Crystal, Space group, Case, Method, Result
RbBiO2, C2/c, -, r2SCAN+rVV10, volume 20 Å³/atom
Pt4Hf3S14, P-3, -, r2SCAN+rVV10, magnetic moment 0.0 μB/atom
CuSbTeSe, Pnma, -, HSE06 hybrid DFT, computed least direct gap 1.30 eV; computed band gap with spin-orbit coupling 1.03 eV; density 6.04 g/cm³; energy above competing phases -2 meV/atom
Li5Sc4TiIr4TlSn5, I-4, -, r2SCANh, magnetic moment 0.0 μB/atom
Ti9Sn4O26, C2/m, -, B3LYP, "electronic permittivity 4.69; lowest optical vibration at Γ -83 cm⁻¹; highest vibration at Γ, with the longitudinal shift 783 cm⁻¹"
SiPO3N, P1, temperature: 300, r2SCAN meta-GGA, lattice thermal conductivity in its best direction at 300 K by the Boltzmann equation in r2SCAN 28.55 W/(m K); mean lattice thermal conductivity with one isotope of each element at 300 K by the Boltzmann equation in r2SCAN 25.81 W/(m K); share of the heat-carrying phonons' scattering that is by four-phonon collisions at 300 K by the Boltzmann equation in r2SCAN 20.0 %; free path beyond which half of the heat is carried at 300 K by the Boltzmann equation in r2SCAN 27.5 nm; lattice thermal conductivity along a at 300 K by the Boltzmann equation in r2SCAN 26.42 W/(m K); lattice thermal conductivity along b at 300 K by the Boltzmann equation in r2SCAN 28.15 W/(m K)
Ba3ZrS5, P4/mmm, -, DD-RSH-CAM with spin-orbit coupling, computed excess of the least direct gap over the band gap by DD-RSH-CAM 0.19 eV
Ba2AgBi, Amm2, -, r2SCAN+rVV10, formation energy -0.7 eV/atom